Calculated properties

Formula & Space group & System & Theory & Remark & Result \\
\hline
Ni3Pd4 & C2/m & (112) surface & r²SCAN & on (112), next to Ni and Pd & r2SCAN dissociative adsorption energy of H$_{2}$O (adjacent fragments) -0.77 eV \\
Ga$_{2}$Ti$_{7}$O$_{6}$ & C2/m, No. 12 & (40-1) surface & r²SCAN & - & r²SCAN adsorption energy E$_{ads}$ of molecularly adsorbed CH$_{4}$ -0.15 eV \\